{"compound": "AlLiMg2Se4", "space_group": "No. 8", "method": "hybrid DFT (HSE06)", "calculated smallest direct gap [eV]": 2.868}
{"compound": "Be2GeP4Si", "space_group": "No. 82", "method": "evGW@r2SCAN", "calculated smallest direct gap [eV]": 2.109}